compound & system & theory & remark & result \\
\hline
first transition state in the aqueous oxidation of the Si-Ge bond of Si(GeH3)(OH)2-GeH3 (a cluster model of SiGe) by ClO⁻ & 3 further explicit waters, etchant at 1 mol/L, multistep oxidation; at this point: Si-O forms & B3LYP-D4/C-PCM & the vibrations don't confirm a saddle & length of the Si–Ge bond to the leaving group 2.397 Å; imag. freq. (abs. value) 25 1/cm; internuclear distance of the nascent Si–O bond 2.561 Å; angle between the forming bond and the leaving-group bond 81 deg \\
first transition state in the aqueous cleavage of the Si-Ge bond of Si(OSiH3)3-GeH3 (a cluster model of SiGe under its native oxide) by OH⁻ & 3 further explicit waters, etchant at 1 mol/L, associative path; at this point: Si-O forms & B3LYP-D4/C-PCM & - & length of the Si–Ge bond to the leaving group 2.368 Å; imag. freq. (abs. value) 78 1/cm; internuclear distance of the nascent Si–O bond 2.573 Å; angle between the forming bond and the leaving-group bond 76 deg \\
TS3 for Si–Ge cleavage by HF in the SiGe cluster model Si(GeH₃)(OH)₂-GeH₃ in aqueous solution & 3 further explicit waters, etchant at 1 mol/L, associative path; at this point: H transfer & B3LYP-D4/C-PCM & - & length of the Si–Ge bond to the leaving group 4.410 Å; imag. freq. (abs. value) 469 1/cm \\
the second intermediate in the aqueous cleavage of the Si-Ge bond of SiH2(GeH3)-GeH3 (a cluster model of SiGe) by F⁻ with NH4⁺ & 3 further explicit waters, etchant at 1 mol/L, its parts already together, direct path with no adduct; at this point: with the bond broken and a new group on the center & B3LYP-D4/C-PCM & - & length of the Si–Ge bond to the leaving group 4.253 Å \\